InAl2Sb3 (Imm2) (shear strain of +2.25% between the [010] and [100] directions) was studied in PBEsol, where its electron band mass equals 0.05 m0.
Within LDA, Ga4Al3As7 (P1) is found to have an electron band mass of 0.07 m0.